DFT results

low-density amorphous InGaZnO4 (5.24 g/cm³), Zn atom (bonded to 4 O; 2.57 Å from the defect) at interstitial H (charge +1; as a hydroxyl; nearest metals Zn at 2.5 Å, Zn at 2.6 Å, Zn at 2.6 Å, In at 2.7 Å and In at 3.2 Å) / r²SCAN (remark: not checked against measurements; a learned potential made the glass; includes a lasting rearrangement of the glass; without the cell's charged background, about 0.2 eV higher per unit of positive charge; with the core hole its sign may differ) / Zn 1s BE shift (initial state only) vs. mean Zn BE of the defect-free film -0.02 eV / initial-state ΔBE(Zn 1s) vs. the same atom without the defect 0.07 eV
amorphous multicomponent oxide with In, Ga and Zn cations in a mole ratio of 1:1:4, Zn atom (bonded to 4 O and 1 H; to 4 O without the defect; 1.79 Å from the defect) at an O vacancy holding one H (charge -1; as H on metal; the missing O was bonded to 1 In and 3 Zn; nearest metals Ga at 1.5 Å, In at 1.8 Å, Zn at 2.5 Å, Zn at 2.6 Å and Zn at 3.3 Å) / r²SCAN (remark: not checked against measurements; a learned potential made the glass; metals trap two of the electrons, and in HSE06 such forms are almost never as stable as charge +1; without the cell's charged background, about 0.2 eV higher per unit of positive charge; with the core hole its sign may differ) / Zn 1s BE shift (initial state only) vs. mean Zn BE of the defect-free film -0.04 eV / initial-state ΔBE(Zn 1s) vs. the same atom without the defect 0.23 eV